bare rutile TiO2(110), ligand transfer O* + Htfac → O-H* + tfac* (tfac = trifluoroacetylacetonate), which hands tfac to a top Ti atom (originally bonded to 5 O), 1.15 nm² cell by r2SCAN+rVV10 (remark: sensitive to the slab's thickness) → length of the new O-Ti bond in the product 1.99 Å, length of the new H-O bond in the product 0.96 Å